Computed values

r2SCAN run on NaF2, 2D form (remark: doubtful) finished: work function Φ = 6.62 eV